| formula | space group | case | theory | remark | result |
|---|---|---|---|---|---|
| Rh2O3(II)-type Al2O3 | - | H at the O position (HO) (site 1 of 2), sublattice concentration 1/24 | HSE06 hybrid DFT | doubtful: a label or description may not fit the structure that was computed | average distance from the dopant site to its 4 nearest neighbors 1.970 Å |
| Ca2AgTeO6 | P1 | F substituting for O (site 4 of 6), 1 in 18 | DFT (PBEsol) | doubtful: the result may have an error that comes from the set-up or the analysis | average distance from the dopant site to its 4 nearest neighbors 2.376 Å |
| CaCu2O3 | Pmmn | Pd substituting for Cu, 1 in 16 | r2SCAN meta-GGA | - | average distance from the dopant site to its 4 nearest neighbors 2.046 Å; change in cell volume per atom 0.666 % |
| rhombohedral InSe | - | Li at the In position (LiIn) (site 1 of 2), 25% Li doping | rVV10 | - | average distance from the dopant site to its 4 nearest neighbors 2.565 Å; change in cell volume per atom -10.68 % |
| Ca2Zn7In | #115 | Ni at the Zn position (NiZn) (site 3 of 5), 14.3% Ni doping | r2SCAN meta-GGA | - | average distance from the dopant site to its 4 nearest neighbors 2.595 Å; change in cell volume per atom -3.776 % |
| CaPS3 | - | C at the P position (CP) in a sheet, sublattice concentration 1/6 | HSE06 hybrid DFT | doubtful: the cell's symmetry or starting geometry may have kept it from a lower structure | average distance from the dopant site to its 4 nearest neighbors 1.811 Å |
| β-Y2Si2O7 | #12 | Au at the Si position (AuSi), sublattice concentration 1/6 | HSE06 hybrid DFT | - | average distance from the dopant site to its 4 nearest neighbors 1.992 Å; change in cell volume per atom 3.322 % |
| Cu3AsS4 | #215 | Pd at the Cu position (PdCu), 16.7% Pd doping | r2SCAN meta-GGA | - | average distance from the dopant site to its 4 nearest neighbors 2.346 Å; change in cell volume per atom 2.021 % |